DFT results

r2SCAN+D3(BJ) predicts that a bromine dopant on a selenium site (BrSe) (site 6 of 7) in monoclinic TiPt3SSe7 (Pm) (7.14% Br substitution) has an a of 6.245 Å, a lattice constant b of 3.655 Å, a unit-cell parameter c of 11.28 Å, an average nearest-neighbor distance at the 3-coordinate dopant site of 2.655 Å and a relative variation of the volume per atom of 0.303 %.